First-principles data

compound; system; method; remark; classical capture barrier from the configuration-coordinate curves (hole capture at charge 0) [eV]
sapphire (Al2O3); H_i–Zn_Al complex, total magnetic moment 1 μB for q = +1 and 0 μB for q = 0; DD-r²SCAN; "the carrier changes its orbital on the way; from an extrapolated curve; such barriers missed their lab check, and real ones can be far lower"; 0.00